Relaxed structures from a DFT study of a neutral Te atom on Ge's site in clean Ge(001)-2×1, strained by −3.0% in its plane

They can include metastable forms and reference structures, such as a clean host or a free molecule. Learned potentials proposed many of the starting structures, and made any amorphous part.

A slab (Ge111H16Te), relaxed in r2SCAN+rVV10 with the first 32 atoms held:
128
Lattice="10.975 0 0 0 10.975 0 0 0 32.5" pbc="T T F"
H 3.304 0.56 6
H 8.791 0.56 6
H 4.928 2.184 6
H 10.415 2.184 6
H 0.56 3.304 6
H 6.047 3.304 6
H 2.184 4.928 6
H 7.671 4.928 6
H 3.304 6.047 6
H 8.791 6.047 6
H 4.928 7.671 6
H 10.415 7.671 6
H 0.56 8.791 6
H 6.047 8.791 6
H 2.184 10.415 6
H 7.671 10.415 6
Ge 4.116 1.372 7.026
Ge 9.603 1.372 7.026
Ge 1.372 4.116 7.026
Ge 6.859 4.116 7.026
Ge 4.116 6.859 7.026
Ge 9.603 6.859 7.026
Ge 1.372 9.603 7.026
Ge 6.859 9.603 7.026
Ge 0 0 8.47
Ge 5.487 0 8.47
Ge 2.744 2.744 8.47
Ge 8.231 2.744 8.47
Ge 0 5.487 8.47
Ge 5.487 5.487 8.47
Ge 2.744 8.231 8.47
Ge 8.231 8.231 8.47
Ge 1.371 1.372 9.903
Ge 6.859 1.372 9.911
Ge 4.116 4.115 9.911
Ge 9.604 4.115 9.903
Ge 1.372 6.859 9.911
Ge 6.858 6.86 9.903
Ge 4.116 9.603 9.904
Ge 9.603 9.603 9.911
Ge 2.743 0 11.341
Ge 0 2.744 11.342
Ge 8.231 5.487 11.338
Ge 5.488 8.232 11.342
Ge 8.231 0 11.356
Ge 5.487 2.743 11.357
Ge 2.744 5.487 11.356
Ge 0 8.232 11.356
Ge 4.108 1.366 12.791
Ge 9.609 1.377 12.792
Ge 1.368 4.11 12.793
Ge 6.868 4.122 12.79
Ge 4.12 6.866 12.792
Ge 9.595 6.853 12.788
Ge 1.378 9.609 12.792
Ge 6.854 9.597 12.793
Ge 0.01 0.009 14.235
Ge 2.733 2.732 14.238
Ge 8.242 2.755 14.235
Ge 5.499 5.497 14.231
Ge 10.965 5.481 14.231
Ge 2.754 8.243 14.237
Ge 8.223 8.22 14.235
Ge 5.477 10.965 14.234
Ge 6.856 1.375 15.648
Ge 4.12 4.115 15.648
Ge 1.372 1.367 15.71
Ge 9.611 4.114 15.703
Ge 1.365 6.865 15.651
Ge 6.855 6.861 15.704
Ge 4.116 9.605 15.708
Ge 9.605 9.601 15.652
Ge 5.481 2.738 17.088
Ge 2.744 5.49 17.07
Ge 8.233 5.486 17.149
Ge 0.008 8.245 17.095
Ge 8.226 10.973 17.076
Ge 2.746 -0.001 17.169
Ge 0.003 2.742 17.165
Ge 5.486 8.232 17.164
Ge 9.58 1.33 18.562
Ge 4.14 1.398 18.581
Ge 1.429 4.127 18.561
Ge 6.839 4.087 18.556
Ge 4.066 6.843 18.562
Ge 9.623 6.89 18.556
Ge 1.356 9.58 18.592
Ge 6.875 9.645 18.57
Ge 5.511 0.038 20.035
Ge 8.15 2.656 20.003
Ge 2.799 2.783 20.046
Ge 5.411 5.416 19.979
Ge 0.09 5.562 19.971
Ge 8.299 8.308 20.005
Ge 10.944 10.951 20.029
Ge 2.713 8.196 20.05
Ge 9.735 4.001 21.211
Ge 6.684 7.015 21.236
Ge 1.381 1.377 21.389
Ge 4.111 9.614 21.405
Ge 6.846 1.35 21.607
Ge 4.133 4.12 21.604
Ge 1.383 6.841 21.592
Ge 9.613 9.625 21.588
Te 8.191 5.479 22.742
Ge 2.747 0.018 22.839
Ge 0.015 2.751 22.842
Ge 5.46 8.275 22.887
Ge 0.019 8.243 23.048
Ge 5.474 2.719 23.099
Ge 2.784 5.511 23.088
Ge 8.211 10.944 23.084
Ge 9.586 1.481 24.415
Ge 4.011 1.317 24.464
Ge 1.464 3.969 24.452
Ge 4.124 7.008 24.476
Ge 1.57 9.514 24.454
Ge 6.874 9.459 24.478
Ge 6.884 4.041 24.647
Ge 9.514 6.98 24.57
Ge 0.736 0.666 25.228
Ge 10.297 4.744 25.239
Ge 6.073 6.106 25.645
Ge 4.911 10.349 25.619
Ge 2.397 2.334 26.076
Ge 8.656 3.074 26.094
Ge 7.852 7.889 26.159
Ge 3.129 8.568 26.15

A slab (Ge111H16Te, net moment 1 μB), relaxed in r2SCAN+rVV10 with the first 32 atoms held:
128
Lattice="10.975 0 0 0 10.975 0 0 0 32.5" pbc="T T F"
H 3.304 0.56 6
H 8.791 0.56 6
H 4.928 2.184 6
H 10.415 2.184 6
H 0.56 3.304 6
H 6.047 3.304 6
H 2.184 4.928 6
H 7.671 4.928 6
H 3.304 6.047 6
H 8.791 6.047 6
H 4.928 7.671 6
H 10.415 7.671 6
H 0.56 8.791 6
H 6.047 8.791 6
H 2.184 10.415 6
H 7.671 10.415 6
Ge 4.116 1.372 7.026
Ge 9.603 1.372 7.026
Ge 1.372 4.116 7.026
Ge 6.859 4.116 7.026
Ge 4.116 6.859 7.026
Ge 9.603 6.859 7.026
Ge 1.372 9.603 7.026
Ge 6.859 9.603 7.026
Ge 0 0 8.47
Ge 5.487 0 8.47
Ge 2.744 2.744 8.47
Ge 8.231 2.744 8.47
Ge 0 5.487 8.47
Ge 5.487 5.487 8.47
Ge 2.744 8.231 8.47
Ge 8.231 8.231 8.47
Ge 1.372 1.372 9.903
Ge 6.859 1.372 9.911
Ge 4.116 4.116 9.91
Ge 9.604 4.115 9.905
Ge 1.372 6.859 9.911
Ge 6.859 6.859 9.902
Ge 4.116 9.603 9.905
Ge 9.603 9.603 9.91
Ge 2.742 0.001 11.343
Ge 0.001 2.743 11.342
Ge 8.23 5.489 11.341
Ge 5.488 8.23 11.342
Ge 8.232 0.001 11.356
Ge 5.487 2.744 11.355
Ge 2.744 5.487 11.355
Ge 0.001 8.233 11.355
Ge 4.107 1.369 12.792
Ge 9.61 1.376 12.793
Ge 1.369 4.107 12.792
Ge 6.864 4.121 12.79
Ge 4.12 6.865 12.791
Ge 9.595 6.856 12.789
Ge 1.376 9.61 12.793
Ge 6.857 9.595 12.79
Ge 0.009 0.009 14.24
Ge 2.734 2.734 14.243
Ge 8.241 2.755 14.233
Ge 5.493 5.493 14.234
Ge 10.964 5.478 14.226
Ge 2.753 8.241 14.235
Ge 8.228 8.226 14.239
Ge 5.476 10.962 14.227
Ge 6.857 1.367 15.642
Ge 1.365 6.859 15.645
Ge 1.37 1.37 15.712
Ge 4.116 4.117 15.663
Ge 9.61 4.114 15.701
Ge 6.857 6.859 15.697
Ge 4.112 9.61 15.703
Ge 9.606 9.605 15.668
Ge 8.231 0.013 17.091
Ge 5.485 2.726 17.085
Ge 2.728 5.487 17.086
Ge 8.233 5.49 17.147
Ge 0.015 8.235 17.097
Ge 5.488 8.233 17.15
Ge 2.746 0.001 17.168
Ge -0.001 2.746 17.166
Ge 6.874 4.052 18.549
Ge 4.141 1.395 18.583
Ge 9.572 1.358 18.58
Ge 1.396 4.139 18.581
Ge 4.055 6.87 18.555
Ge 9.648 6.86 18.564
Ge 1.364 9.573 18.589
Ge 6.855 9.655 18.563
Ge 5.347 5.338 19.9
Ge 5.516 0.041 20.047
Ge 2.783 2.782 20.029
Ge 0.044 5.522 20.037
Ge 8.378 8.387 19.955
Ge 10.944 10.949 20.005
Ge 8.189 2.693 20.061
Ge 2.706 8.193 20.071
Ge 1.375 1.365 21.368
Ge 9.631 4.096 21.381
Ge 4.096 9.635 21.408
Te 6.821 6.872 21.454
Ge 6.844 1.364 21.604
Ge 4.112 4.109 21.603
Ge 1.359 6.851 21.597
Ge 9.641 9.653 21.621
Ge 2.737 0.041 22.825
Ge 0.04 2.744 22.805
Ge 8.42 5.341 23.048
Ge 8.233 0.02 23.094
Ge 5.476 2.736 23.087
Ge 2.758 5.508 23.071
Ge 0.025 8.254 23.082
Ge 5.331 8.462 23.118
Ge 3.983 1.366 24.434
Ge 9.601 1.542 24.42
Ge 1.436 3.96 24.406
Ge 1.555 9.578 24.442
Ge 6.929 4.092 24.507
Ge 9.517 6.974 24.541
Ge 4.021 6.983 24.554
Ge 6.94 9.554 24.583
Ge 0.729 0.718 25.248
Ge 10.359 4.853 25.3
Ge 6.154 6.203 25.353
Ge 4.91 10.418 25.594
Ge 2.405 2.388 26.081
Ge 8.662 3.168 26.059
Ge 7.862 7.869 26.168
Ge 3.108 8.66 26.159

A slab (Ge111H16Te, net moment 1 μB), relaxed in r2SCAN+rVV10 with the first 32 atoms held:
128
Lattice="10.975 0 0 0 10.975 0 0 0 32.5" pbc="T T F"
H 3.304 0.56 6
H 8.791 0.56 6
H 4.928 2.184 6
H 10.415 2.184 6
H 0.56 3.304 6
H 6.047 3.304 6
H 2.184 4.928 6
H 7.671 4.928 6
H 3.304 6.047 6
H 8.791 6.047 6
H 4.928 7.671 6
H 10.415 7.671 6
H 0.56 8.791 6
H 6.047 8.791 6
H 2.184 10.415 6
H 7.671 10.415 6
Ge 4.116 1.372 7.026
Ge 9.603 1.372 7.026
Ge 1.372 4.116 7.026
Ge 6.859 4.116 7.026
Ge 4.116 6.859 7.026
Ge 9.603 6.859 7.026
Ge 1.372 9.603 7.026
Ge 6.859 9.603 7.026
Ge 0 0 8.47
Ge 5.487 0 8.47
Ge 2.744 2.744 8.47
Ge 8.231 2.744 8.47
Ge 0 5.487 8.47
Ge 5.487 5.487 8.47
Ge 2.744 8.231 8.47
Ge 8.231 8.231 8.47
Ge 1.372 1.372 9.914
Ge 6.868 1.357 9.912
Ge 4.117 4.117 9.913
Ge 9.622 4.103 9.903
Ge 1.357 6.868 9.911
Ge 6.857 6.856 9.903
Ge 4.103 9.622 9.902
Ge 9.602 9.602 9.921
Ge 5.462 2.703 11.346
Ge 2.703 5.462 11.345
Ge 8.272 5.508 11.324
Ge 5.508 8.272 11.323
Ge 2.735 0 11.368
Ge 0 2.735 11.368
Ge 10.97 8.232 11.377
Ge 8.232 10.97 11.378
Ge 7.017 3.973 12.684
Ge 3.972 7.017 12.681
Ge 4.102 1.357 12.835
Ge 9.614 1.361 12.824
Ge 1.358 4.103 12.835
Ge 9.603 6.849 12.828
Ge 1.36 9.614 12.823
Ge 6.85 9.602 12.828
Ge 2.695 2.695 14.286
Ge 8.265 2.711 14.313
Te 5.46 5.46 14.295
Ge 10.957 5.469 14.279
Ge 8.225 8.224 14.268
Ge 2.711 8.264 14.31
Ge 5.468 10.955 14.278
Ge 10.961 10.961 14.29
Ge 6.845 1.344 15.713
Ge 1.346 6.846 15.715
Ge 9.588 9.588 15.733
Ge 1.342 1.341 15.783
Ge 9.61 4.106 15.766
Ge 4.105 9.608 15.766
Ge 3.947 3.944 15.931
Ge 6.976 6.975 15.934
Ge 5.506 2.669 17.224
Ge 10.956 2.723 17.24
Ge 2.676 5.507 17.224
Ge 10.958 8.214 17.171
Ge 2.724 10.956 17.241
Ge 8.211 10.954 17.169
Ge 8.25 5.429 17.278
Ge 5.43 8.25 17.278
Ge 4.114 1.349 18.69
Ge 9.552 1.331 18.654
Ge 1.356 4.11 18.686
Ge 6.822 4.06 18.686
Ge 4.065 6.822 18.69
Ge 9.621 6.873 18.675
Ge 1.334 9.555 18.658
Ge 6.867 9.624 18.678
Ge 8.161 2.655 20.133
Ge 2.771 2.767 20.124
Ge 5.446 5.439 20.113
Ge 10.97 5.489 20.13
Ge 2.668 8.171 20.136
Ge 8.254 8.259 20.122
Ge 10.927 10.933 20.092
Ge 5.483 10.963 20.145
Ge 1.366 1.34 21.461
Ge 9.564 4.079 21.465
Ge 6.834 6.857 21.469
Ge 4.08 9.561 21.499
Ge 6.816 1.326 21.684
Ge 4.118 4.107 21.662
Ge 1.331 6.82 21.669
Ge 9.6 9.611 21.653
Ge 10.961 2.721 22.874
Ge 8.208 5.47 22.88
Ge 5.484 8.222 22.92
Ge 2.741 10.972 22.912
Ge 2.747 5.483 23.139
Ge 10.967 8.236 23.135
Ge 5.455 2.715 23.161
Ge 8.205 10.94 23.159
Ge 3.983 1.331 24.525
Ge 9.558 1.501 24.492
Ge 1.408 3.946 24.48
Ge 6.984 4.073 24.496
Ge 9.435 6.896 24.481
Ge 4.042 7.022 24.529
Ge 1.535 9.534 24.52
Ge 6.822 9.469 24.527
Ge 0.703 0.684 25.302
Ge 10.27 4.782 25.284
Ge 6.168 6.193 25.308
Ge 4.899 10.385 25.704
Ge 2.372 2.355 26.138
Ge 8.601 3.115 26.144
Ge 7.846 7.859 26.143
Ge 3.108 8.602 26.219
